| crystal | space group | system | theory | d$_{min}$(Ga–P) at peak stress (neighbor pairs of the unstrained lattice) [Å] | longest Ga-P distance at maximum stress among pairs that are neighbours in the undeformed lattice [Å] | d$_{min}$(In–P) at peak stress (neighbor pairs of the unstrained lattice) [Å] | longest In-P distance at maximum stress among pairs that are neighbours in the undeformed lattice [Å] |
|---|---|---|---|---|---|---|---|
| InP | F-43m | ordered substitutional alloy with Ga occupying 1/8 of the In sites, neutral In$_7$GaP$_8$ supercell, space group F-43m, uniaxial tension along [111], all other stress components relaxed | r²SCAN | 2.41 | 2.94 | 2.57 | 2.85 |